- SeO2 (Pmc21): HSE03 calculated widest gap in the density of states around E_F 4.496 eV, calculated gap between the highest occupied and lowest unoccupied levels 4.496 eV
- Ta2Nb5 (I4/mmm): DFT (PBEsol) density of states within about 0.2 eV of the Fermi energy 1.478 states/eV per atom, Hill-averaged shear modulus G_H 37.07 GPa, Hill Young's modulus E_H 104.4 GPa, elastic stiffness coefficient c11 270.8 GPa, elastic stiffness coefficient c12 147.0 GPa, elastic stiffness coefficient c13 148.6 GPa
- rhombohedral Bi2Te3, nanosheet, 3-layer stack: HSE06 hybrid DFT VBM depth below vacuum 5.36 eV; vs experiment: Bi2Te3 (R-3m): ionisation energy = 5.3 eV (photoemission threshold)
- monoclinic Pb2Sn2HgS5 (Cm, No. 8), chlorine replacing sulfur (site 5 of 5), 1-in-15 replacement: DFT (PBEsol) substitution energy E_sub -0.23 eV
- monoclinic As2Te2S (C2/m, No. 12): vdW-DF-C09 (remark: doubtful: it includes the strain energy of another functional's geometry) formation energy referenced to the C2/m phases of As2Te3 and As2S3 35.52 meV per atom
- Nb8Al (Fmmm): r²SCAN+SOC density of states within about 0.4 eV of the Fermi energy 1.019 states/eV per atom
- tetragonal CaIrPtSi2(100) surface (P4/nmm, No. 129), thickness t = 6.1 Å: r²SCAN+SOC surface energy γ 1.58 J m-2
- monoclinic Hf5MnSb2 (C2/c, No. 15), neutral missing manganese atom, 32-atom supercell: r2SCAN meta-GGA (remark: doubtful) total spin moment per cell 3.83 μ_B
- tetragonal SnTe3 (P4/mmm, No. 123): MACE-MPA-0 (machine-learned potential) mean atomic volume 32.7 A^3/atom
- monoclinic Cu2CdSnSSe3 (Cm, No. 8), tellurium replacing selenium (site 2 of 2), 1-in-12 replacement: DFT (PBEsol) substitution energy E_sub 0.49 eV
- tetragonal Zr2PdAl (P4/mmm, No. 123): HISS density of states within about 0.4 eV of the Fermi energy 0.610 states/eV per atom
- tetragonal Ta4Ru3Al (P4/mmm, No. 123): PET-OMAD-S (machine-learned potential) formation enthalpy -0.27 eV/atom
- tetragonal Ti4Co5Ag(110) surface (P4/mmm, No. 123), thickness t = 8.4 Å: SevenNet-l3i5 (machine-learned potential) surface energy γ 1.61 J m-2
- triclinic Au2Cu13 (P-1, No. 2): PET-OMAD-S (machine-learned potential) bulk modulus 154 GPa
- tetragonal Cd4MnS4Se(100) surface (I-4, No. 82), thickness t = 13.8 Å: PBEsol+DMFT maximum long-time d-shell magnetic moment in the paramagnetic phase 4.811 μ_B, max. instantaneous d moment 4.831 μ_B
- hexagonal Ti3Co2Ga3(10-10) surface (P-62m, No. 189), thickness t = 17.1 Å: DFT-LDA (remark: doubtful: it includes the strain energy of another functional's geometry) surface energy γ 2.66 J m-2